Computed values

| Compound | Space group | Functional | Remark | Second-order nonlinear coefficient d22 [pm/V] | Second-order nonlinear coefficient d11 [pm/V] | Second-order nonlinear coefficient d33 [pm/V] | Second-order nonlinear coefficient d31 [pm/V] |
|---|---|---|---|---|---|---|---|
| SnP2Se3S3 | R3 | r²SCAN | signs depend on the cell's orientation | 58.5 | 38.5 | -29.4 | 3.88 |